formula, system, theory, remark, zinc-67 quadrupolar coupling C_Q [MHz]
low-density amorphous structure of InGaZnO4 at 5.24 grams per cubic centimetre, "Zn atom (bonded to 4 O; 3.81 Å from the defect) at an O vacancy (charge 0; the missing O was bonded to 1 In, 1 Ga and 1 Zn; nearest metals In at 1.4 Å, Ga at 1.4 Å, Zn at 2.6 Å, Zn at 3.4 Å and Zn at 3.5 Å)", HSE06 on r2SCAN geometries, such values missed their lab check; a learned potential made the glass, -25.8